DFT results

| Formula | Space group | Case | Method | CBM effective mass [m_0] |
|---|---|---|---|---|
| 2H-WS<sub>2</sub> | P6<sub>3</sub>/mmc | - | rev-vdW-DF2 | 0.53 |
| Al5InP5As | R3 | - | PBE+D3(BJ) | 0.34 |
| CdI<sub>2</sub> | R3m | nanosheet, 1-layer-thick film | r2SCAN+rVV10 | 0.47 |
| SnSiC2 | P3m1 | - | PBE+D3(BJ) | 0.36 |